a-In2O3, O atom (bonded to 4 In; 2.76 Å from the defect) at an O vacancy holding one H (charge +1; as H on metal; the missing O was bonded to 3 In; nearest metals In at 2.0 Å, In at 2.2 Å, In at 2.5 Å, In at 3.2 Å and In at 3.7 Å)
functional: r²SCAN
remark: not checked against measurements; a learned potential made the glass; without the cell's charged background, about 0.2 eV higher per unit of positive charge; with the core hole its sign may differ
initial-state chemical shift of the O 1s binding energy from its mean in the defect-free film: 0.19 eV
initial-state O 1s core-level binding energy shift relative to the same atom in the defect-free structure: 0.14 eV

amorphous indium gallium oxide with an atomic In:Ga ratio of 1:1, O atom (bonded to 1 In and 2 Ga; 3.34 Å from the defect) at interstitial H (charge -1; as a hydroxyl; nearest metals Ga at 2.3 Å, In at 2.5 Å, In at 2.8 Å, In at 3.1 Å and In at 3.4 Å)
functional: r²SCAN
remark: not checked against measurements; a learned potential made the glass; metals trap two of the electrons, and in HSE06 such forms are almost never as stable as charge +1; includes a lasting rearrangement of the glass; without the cell's charged background, about 0.2 eV higher per unit of positive charge; with the core hole its sign may differ
initial-state chemical shift of the O 1s binding energy from its mean in the defect-free film: 0.39 eV
initial-state O 1s core-level binding energy shift relative to the same atom in the defect-free structure: 0.05 eV

amorphous mixed oxide of indium, gallium and zinc in the atomic proportions 1:2:1, O atom (bonded to 2 In and 1 Ga; 3.68 Å from the defect) at an O vacancy holding two H (charge +2; as one H on metal and a hydroxyl; the missing O was bonded to 1 Ga and 3 Zn; nearest metals Zn at 1.8 Å, Zn at 1.9 Å, Zn at 2.1 Å, Ga at 2.4 Å and In at 3.4 Å)
functional: r²SCAN
remark: not checked against measurements; a learned potential made the glass; without the cell's charged background, about 0.2 eV higher per unit of positive charge; with the core hole its sign may differ
initial-state chemical shift of the O 1s binding energy from its mean in the defect-free film: 0.25 eV
initial-state O 1s core-level binding energy shift relative to the same atom in the defect-free structure: 0.26 eV

amorphous mixed oxide of indium, gallium and zinc in the atomic proportions 1:1:4, O atom (bonded to 1 In, 1 Ga and 2 Zn; to 1 Ga and 2 Zn without the defect; 2.56 Å from the defect) at an O vacancy (charge +2; the missing O was bonded to 1 In, 1 Ga and 1 Zn; nearest metals Ga at 1.9 Å, In at 2.1 Å, Zn at 2.3 Å, Zn at 3.2 Å and Zn at 3.3 Å)
functional: r²SCAN
remark: not checked against measurements; a learned potential made the glass; includes a lasting rearrangement of the glass; without the cell's charged background, about 0.2 eV higher per unit of positive charge; with the core hole its sign may differ
initial-state chemical shift of the O 1s binding energy from its mean in the defect-free film: 0.54 eV
initial-state O 1s core-level binding energy shift relative to the same atom in the defect-free structure: 0.30 eV

amorphous InGaZnO4 of low density (5.53 g/cm³), O atom (bonded to 2 In and 1 Zn; 1.90 Å from the defect) at an O vacancy holding two H (charge 0; as two H on metals; the missing O was bonded to 4 In; nearest metals In at 2.1 Å, In at 2.3 Å, In at 2.3 Å, In at 2.5 Å and Zn at 3.5 Å)
functional: r²SCAN
remark: not checked against measurements; a learned potential made the glass; the structure isn't a minimum in HSE06; with the core hole its sign may differ
initial-state chemical shift of the O 1s binding energy from its mean in the defect-free film: -0.40 eV
initial-state O 1s core-level binding energy shift relative to the same atom in the defect-free structure: 0.00 eV

amorphous In-Ga oxide (In:Ga = 1:5), O atom (bonded to 3 Ga; 2.80 Å from the defect) at interstitial H (charge -1; as H on metal; nearest metals Ga at 1.5 Å, Ga at 2.8 Å, Ga at 3.1 Å, Ga at 3.3 Å and In at 3.4 Å)
functional: r²SCAN
remark: not checked against measurements; a learned potential made the glass; usually not the lowest form at this charge; without the cell's charged background, about 0.2 eV higher per unit of positive charge; with the core hole its sign may differ
initial-state chemical shift of the O 1s binding energy from its mean in the defect-free film: -0.34 eV
initial-state O 1s core-level binding energy shift relative to the same atom in the defect-free structure: -0.13 eV

amorphous mixed oxide of indium, gallium and zinc in the atomic proportions 2:1:2, O atom (bonded to 1 In and 2 Zn; 3.55 Å from the defect) at an O vacancy (charge +2; the missing O was bonded to 2 In and 2 Zn; nearest metals In at 2.4 Å, Zn at 2.7 Å, In at 2.8 Å, Zn at 3.2 Å and In at 3.6 Å)
functional: r²SCAN
remark: not checked against measurements; a learned potential made the glass; includes a lasting rearrangement of the glass; without the cell's charged background, about 0.2 eV higher per unit of positive charge; with the core hole its sign may differ
initial-state chemical shift of the O 1s binding energy from its mean in the defect-free film: -0.21 eV
initial-state O 1s core-level binding energy shift relative to the same atom in the defect-free structure: -0.10 eV

amorphous indium gallium oxide with an atomic In:Ga ratio of 1:2, O atom (bonded to 2 In and 1 Ga; 3.96 Å from the defect) at an O vacancy (charge +2; the missing O was bonded to 2 In and 1 Ga; nearest metals Ga at 2.1 Å, In at 2.4 Å, In at 2.7 Å, Ga at 3.0 Å and Ga at 3.4 Å)
functional: r²SCAN
remark: not checked against measurements; a learned potential made the glass; without the cell's charged background, about 0.2 eV higher per unit of positive charge; with the core hole its sign may differ
initial-state chemical shift of the O 1s binding energy from its mean in the defect-free film: -0.17 eV
initial-state O 1s core-level binding energy shift relative to the same atom in the defect-free structure: 0.21 eV

amorphous mixed oxide of indium, gallium and zinc in the atomic proportions 2:1:1, O atom (bonded to 2 In, 1 Ga and 1 Zn; 3.87 Å from the defect) at an O vacancy holding one H (charge -1; as H on metal; the missing O was bonded to 2 In and 1 Ga; nearest metals Ga at 1.5 Å, In at 1.7 Å, In at 2.3 Å, Ga at 3.8 Å and In at 3.9 Å)
functional: r²SCAN
remark: not checked against measurements; a learned potential made the glass; metals trap two of the electrons, and in HSE06 such forms are almost never as stable as charge +1; without the cell's charged background, about 0.2 eV higher per unit of positive charge; with the core hole its sign may differ
initial-state chemical shift of the O 1s binding energy from its mean in the defect-free film: 0.10 eV
initial-state O 1s core-level binding energy shift relative to the same atom in the defect-free structure: 0.08 eV

amorphous indium zinc oxide with an atomic In:Zn ratio of 5:1, O atom (bonded to 3 In; 2.65 Å from the defect) at interstitial H (charge +1; as a hydroxyl; nearest metals In at 2.6 Å, In at 2.7 Å, In at 2.9 Å, In at 3.0 Å and In at 3.2 Å)
functional: r²SCAN
remark: not checked against measurements; a learned potential made the glass; without the cell's charged background, about 0.2 eV higher per unit of positive charge; with the core hole its sign may differ
initial-state chemical shift of the O 1s binding energy from its mean in the defect-free film: -0.28 eV
initial-state O 1s core-level binding energy shift relative to the same atom in the defect-free structure: 0.20 eV

amorphous In-Ga-Zn oxide (In:Ga:Zn = 1:3:2), O atom (bonded to 1 In, 1 Ga and 1 Zn; to 1 In, 1 Ga and 2 Zn without the defect; 2.49 Å from the defect) at an O vacancy holding one H (charge -1; as H on metal; the missing O was bonded to 2 In, 1 Ga and 1 Zn; nearest metals In at 2.0 Å, In at 2.2 Å, Ga at 2.2 Å, Zn at 2.3 Å and Ga at 3.5 Å)
functional: r²SCAN
remark: not checked against measurements; a learned potential made the glass; metals trap two of the electrons, and in HSE06 such forms are almost never as stable as charge +1; without the cell's charged background, about 0.2 eV higher per unit of positive charge; with the core hole its sign may differ
initial-state chemical shift of the O 1s binding energy from its mean in the defect-free film: -0.30 eV
initial-state O 1s core-level binding energy shift relative to the same atom in the defect-free structure: 0.23 eV

amorphous mixed oxide of indium, gallium and zinc in the atomic proportions 3:1:2, O atom (bonded to 2 In and 1 Ga; 3.13 Å from the defect) at an O vacancy (charge 0; the missing O was bonded to 3 In; nearest metals In at 1.8 Å, In at 1.8 Å, In at 2.1 Å, Ga at 3.6 Å and Zn at 3.7 Å)
functional: r²SCAN
remark: not checked against measurements; a learned potential made the glass; with the core hole its sign may differ
initial-state chemical shift of the O 1s binding energy from its mean in the defect-free film: 0.12 eV
initial-state O 1s core-level binding energy shift relative to the same atom in the defect-free structure: 0.07 eV

amorphous mixed oxide of indium, gallium and zinc in the atomic proportions 2:1:3, O atom (bonded to 3 In and 1 Zn; 2.67 Å from the defect) at an O vacancy (charge +2; the missing O was bonded to 1 In and 2 Zn; nearest metals Zn at 2.2 Å, Zn at 2.3 Å, In at 2.4 Å, Zn at 3.1 Å and In at 3.1 Å)
functional: r²SCAN
remark: not checked against measurements; a learned potential made the glass; without the cell's charged background, about 0.2 eV higher per unit of positive charge; with the core hole its sign may differ
initial-state chemical shift of the O 1s binding energy from its mean in the defect-free film: 0.14 eV
initial-state O 1s core-level binding energy shift relative to the same atom in the defect-free structure: 0.17 eV

amorphous mixed oxide of indium, gallium and zinc in the atomic proportions 3:1:1, O atom (bonded to 2 In and 1 Zn; 3.70 Å from the defect) at interstitial H (charge -1; as H on metal; nearest metals In at 1.9 Å, In at 2.0 Å, In at 2.7 Å, Zn at 2.9 Å and In at 3.2 Å)
functional: r²SCAN
remark: not checked against measurements; a learned potential made the glass; usually not the lowest form at this charge; includes a lasting rearrangement of the glass; without the cell's charged background, about 0.2 eV higher per unit of positive charge; with the core hole its sign may differ
initial-state chemical shift of the O 1s binding energy from its mean in the defect-free film: -0.29 eV
initial-state O 1s core-level binding energy shift relative to the same atom in the defect-free structure: -0.12 eV

amorphous indium zinc oxide with an atomic In:Zn ratio of 2:1, O atom (of a hydroxyl; neighbours In at 2.16 Å (which has 6 O), In at 2.30 Å (6 O); H at 0.984 Å; 0.98 Å from the defect) at interstitial H (charge -1; as a hydroxyl; nearest metals Zn at 2.2 Å, In at 2.6 Å, Zn at 2.9 Å, In at 3.1 Å and In at 3.1 Å)
functional: r²SCAN
remark: not checked against measurements; a learned potential made the glass; the structure isn't a minimum in HSE06; it may ionize in a larger cell; metals trap two of the electrons, and in HSE06 such forms are almost never as stable as charge +1; includes a lasting rearrangement of the glass; without the cell's charged background, about 0.2 eV higher per unit of positive charge; with the core hole its sign may differ
initial-state chemical shift of the O 1s binding energy from its mean in the defect-free film: 0.57 eV
initial-state O 1s core-level binding energy shift relative to the same atom in the defect-free structure: 0.42 eV

amorphous gallium zinc oxide with an atomic Ga:Zn ratio of 5:1, O atom (bonded to 2 Ga and 2 Zn; 3.36 Å from the defect) at interstitial H (charge -1; as a hydroxyl; nearest metals Ga at 2.3 Å, Zn at 2.8 Å, Ga at 3.0 Å, Ga at 3.1 Å and Ga at 3.1 Å)
functional: r²SCAN
remark: not checked against measurements; a learned potential made the glass; metals trap two of the electrons, and in HSE06 such forms are almost never as stable as charge +1; without the cell's charged background, about 0.2 eV higher per unit of positive charge; with the core hole its sign may differ
initial-state chemical shift of the O 1s binding energy from its mean in the defect-free film: -0.11 eV
initial-state O 1s core-level binding energy shift relative to the same atom in the defect-free structure: -0.20 eV

amorphous indium zinc oxide with an atomic In:Zn ratio of 1:3, O atom (neighbours Zn at 1.85 Å (which has 4 O), Zn at 1.86 Å (4 O), In at 2.02 Å (6 O); 3.45 Å from the defect) at an O vacancy (charge +2; the missing O was bonded to 4 Zn; nearest metals Zn at 2.4 Å, Zn at 2.5 Å, Zn at 2.6 Å, Zn at 2.6 Å and Zn at 3.3 Å)
functional: r²SCAN
remark: not checked against measurements; a learned potential made the glass; includes a lasting rearrangement of the glass; without the cell's charged background, about 0.2 eV higher per unit of positive charge; with the core hole its sign may differ
initial-state chemical shift of the O 1s binding energy from its mean in the defect-free film: -0.73 eV
initial-state O 1s core-level binding energy shift relative to the same atom in the defect-free structure: -0.99 eV

amorphous In-Ga-Zn oxide (In:Ga:Zn = 4:2:3), O atom (bonded to 4 In; 3.00 Å from the defect) at interstitial H (charge +1; as a hydroxyl; nearest metals In at 2.7 Å, Ga at 2.7 Å, In at 2.8 Å, In at 2.8 Å and Ga at 3.2 Å)
functional: r²SCAN
remark: not checked against measurements; a learned potential made the glass; without the cell's charged background, about 0.2 eV higher per unit of positive charge; with the core hole its sign may differ
initial-state chemical shift of the O 1s binding energy from its mean in the defect-free film: 0.35 eV
initial-state O 1s core-level binding energy shift relative to the same atom in the defect-free structure: 0.01 eV

amorphous mixed oxide of indium, gallium and zinc in the atomic proportions 1:1:2, O atom (bonded to 1 In, 1 Ga and 2 Zn; 3.89 Å from the defect) at an O vacancy (charge +2; the missing O was bonded to 1 In, 1 Ga and 2 Zn; nearest metals Zn at 2.4 Å, In at 2.5 Å, Zn at 2.7 Å, Zn at 2.9 Å and Ga at 3.0 Å)
functional: r²SCAN
remark: not checked against measurements; a learned potential made the glass; includes a lasting rearrangement of the glass; without the cell's charged background, about 0.2 eV higher per unit of positive charge; with the core hole its sign may differ
initial-state chemical shift of the O 1s binding energy from its mean in the defect-free film: -0.52 eV
initial-state O 1s core-level binding energy shift relative to the same atom in the defect-free structure: 0.00 eV

amorphous Ga2O3, O atom (bonded to 3 Ga; 3.80 Å from the defect) at an O vacancy (charge 0; the missing O was bonded to 3 Ga; nearest metals Ga at 1.5 Å, Ga at 1.6 Å, Ga at 2.2 Å, Ga at 3.4 Å and Ga at 3.5 Å)
functional: r²SCAN
remark: not checked against measurements; a learned potential made the glass; with the core hole its sign may differ
initial-state chemical shift of the O 1s binding energy from its mean in the defect-free film: -0.07 eV
initial-state O 1s core-level binding energy shift relative to the same atom in the defect-free structure: -0.02 eV

amorphous mixed oxide of indium, gallium and zinc in the atomic proportions 10:1:1, O atom (bonded to 4 In; 2.97 Å from the defect) at an O vacancy holding one H (charge -1; as H on metal; the missing O was bonded to 2 In and 1 Ga; nearest metals Ga at 2.0 Å, In at 2.7 Å, In at 3.0 Å, In at 3.1 Å and In at 3.4 Å)
functional: r²SCAN
remark: not checked against measurements; a learned potential made the glass; it may ionize in a larger cell; metals trap two of the electrons, and in HSE06 such forms are almost never as stable as charge +1; includes a lasting rearrangement of the glass; without the cell's charged background, about 0.2 eV higher per unit of positive charge; with the core hole its sign may differ
initial-state chemical shift of the O 1s binding energy from its mean in the defect-free film: 0.38 eV
initial-state O 1s core-level binding energy shift relative to the same atom in the defect-free structure: 0.35 eV

amorphous indium gallium oxide with an atomic In:Ga ratio of 3:1, O atom (bonded to 3 In; 3.03 Å from the defect) at interstitial H (charge -1; as a hydroxyl; nearest metals In at 2.7 Å, In at 2.7 Å, In at 2.7 Å, In at 2.8 Å and In at 2.9 Å)
functional: r²SCAN
remark: not checked against measurements; a learned potential made the glass; it may ionize in a larger cell; metals trap two of the electrons, and in HSE06 such forms are almost never as stable as charge +1; without the cell's charged background, about 0.2 eV higher per unit of positive charge; with the core hole its sign may differ
initial-state chemical shift of the O 1s binding energy from its mean in the defect-free film: -0.41 eV
initial-state O 1s core-level binding energy shift relative to the same atom in the defect-free structure: -0.35 eV

amorphous indium gallium oxide with an atomic In:Ga ratio of 2:1, O atom (bonded to 2 In and 1 Ga; 3.91 Å from the defect) at interstitial H (charge -1; as a hydroxyl; nearest metals In at 2.4 Å, In at 2.5 Å, In at 2.6 Å, Ga at 2.8 Å and In at 3.1 Å)
functional: r²SCAN
remark: not checked against measurements; a learned potential made the glass; the structure isn't a minimum in HSE06; it may ionize in a larger cell; metals trap two of the electrons, and in HSE06 such forms are almost never as stable as charge +1; without the cell's charged background, about 0.2 eV higher per unit of positive charge; with the core hole its sign may differ
initial-state chemical shift of the O 1s binding energy from its mean in the defect-free film: 0.03 eV
initial-state O 1s core-level binding energy shift relative to the same atom in the defect-free structure: -0.03 eV

amorphous indium zinc oxide with an atomic In:Zn ratio of 1:5, O atom (bonded to 3 Zn; to 1 In and 3 Zn without the defect; 1.58 Å from the defect) at interstitial H (charge -1; as a hydroxyl; nearest metals Zn at 2.3 Å, Zn at 2.3 Å, In at 2.5 Å, Zn at 2.6 Å and Zn at 2.6 Å)
functional: r²SCAN
remark: not checked against measurements; a learned potential made the glass; it may ionize in a larger cell; metals trap two of the electrons, and in HSE06 such forms are almost never as stable as charge +1; includes a lasting rearrangement of the glass; without the cell's charged background, about 0.2 eV higher per unit of positive charge; with the core hole its sign may differ
initial-state chemical shift of the O 1s binding energy from its mean in the defect-free film: -0.30 eV
initial-state O 1s core-level binding energy shift relative to the same atom in the defect-free structure: -0.21 eV